Simulation summary

Within transition-state theory on HSE06-D3(BJ)//r2SCAN+rVV10, the etch step (*C)2(*CF)CF + F(g) → (*C)(*CF)CF2 + *C• (F• breaking the C-C back bond) on diamond(100)-(2×1), with one F on each dimer atom (1.01 nm² cell) (remark: this method missed its lab check on barriers; semilocal DFT tends to lower or remove radicals' barriers) is found to have a base-10 logarithm of the forward rate per unoccupied site in s⁻¹, from the gas at 1 Torr, 25 °C of -50.7, a base-10 logarithm of the forward rate per unoccupied site in s⁻¹, from the gas at 1 Torr, 250 °C of -27.4 and a base-10 logarithm of the forward rate per unoccupied site in s⁻¹, from the gas at 1 Torr, 600 °C of -14.9.
Within HSE06, V_O with 2 N substituting for 2 adjacent O, near the amorphous SiO2/amorphous InGaZnO4 interface (0.3 Å from interface 1 on the amorphous SiO2 side) (remark: one site in one model; shallow levels aren't counted; involves a charge at which two N have bonded as N2 or its anion; the defect moves or rebonds away from this site; includes a wider rearrangement of the stack) is found to have a stable charge state at the VBM of amorphous InGaZnO4 of 6 e and a q at EF = E_CBM of amorphous InGaZnO4 of 0.00 e.
Within B3LYP-D4/C-PCM, the first transition state in the aqueous cleavage of the Si-Ge bond of SiH-Ge at a corner of a ten-atom cage cut from silicon and capped with H, as on a (111) face, with Si elsewhere (a cluster model of SiGe) by F⁻ (3 further explicit waters, etchant at 1 mol/L, associative path; at this point: Si-F forms) is found to have a silicon–germanium separation along the bond to the leaving group of 2.475 Å, an imaginary frequency (absolute value) of 97 1/cm, a bond-forming Si–F distance of 2.221 Å and a ∠(incoming group···central atom–leaving group) of 175 °.
Within PBEsol, the band of the Si-O stretch of OH bonded to Si (mixed with the bend of OH bonded to Si; motion of the slab's own bonds; the lower in wavenumber of 2 such; 2 modes per cell) at the reacting site after the step O-HfBr3* + H2O → O-HfBr2(OH)* + HBr (earlier: HfBr4 binds at O-H and loses Br as HBr) on low-cristobalite SiO2(101) (single-silanol coverage: 4.9 nm⁻²) (computational cell 1.6 nm² in area) (remark: the product may have lower forms) is found to have an average length of the stretching bonds of 1.647 Å.
Within PBEsol, Cu diffusion along the coincidence interface of Ru(0001) with N-terminated TiN(111) (16:13 surface unit cells, twist angle 13.9°, in-plane strain in TiN of 0.3% and 0.3%) (remark: the same calculation in r2SCAN missed its lab check; an idealized interface; not relaxed in its magnetic state) is found to have a total activation energy for diffusion along [2-1-10] of 3.47 eV, a total activation energy for diffusion along [01-10] of 3.47 eV, an activation energy difference relative to bulk diffusion, along the easiest direction of -1.55 eV and a ΔQ + E_seg for the direction of lowest activation energy, with ΔQ = Qgb − Q_bulk of -2.28 eV.
The reaction Ge-H* + Si2Cl6 → Ge-Si(SiCl3)Cl2* + HCl (ligand exchange on a hydrogen-ended surface; SiCl3 = trichlorosilyl) on Ge(111) with each top-layer Ge atom bearing one H (slab model with a 1.25 nm² lateral cell) was studied in transition-state theory on rev-vdW-DF2//r2SCAN+rVV10 (remark: not checked against measurements), where its log10 of the surface reaction rate constant in s⁻¹, starting from the adsorbed state, at 300 °C equals -3.2 and its log10 of the surface reaction rate constant in s⁻¹, starting from the adsorbed state, at 400 °C equals -0.8.
Within r2SCAN with a full core hole, an O atom (neighbours Ga at 1.82 Å (which has 4 O), In at 2.07 Å (5 O), In at 2.09 Å (6 O)) in a-InGaO (In:Ga = 1:1) (pristine structure from quench run 7, 1 eV line broadening, absolute energy scale set by the measured peak of ZnO) (remark: not checked against measurements; a learned potential made the glass) is found to have a X-ray absorption cross-section σ at O K-edge peak 1 of 3 of 0.95 Mb, an O K-edge absorption cross section at the 2nd of 3 peaks of 0.84 Mb and an O K-edge XAS peak height (absolute cross section, 3rd of 3 peaks) of 0.33 Mb.
The band of the O-H stretch of hydrogen-bonded OH bonded to two Al (the higher in wavenumber of 2 such; 2 modes per cell) at the reacting site after the step O-H* + MoOCl4 → O-MoOCl3* + HCl on (0001)-oriented α-Al2O3 with a hydroxylated surface (15.3 bridging OH sites/nm²) (computational cell 1.4 nm² in area) was studied in PBEsol (remark: the product may have lower forms), where its average length of the stretching bonds equals 0.979 Å.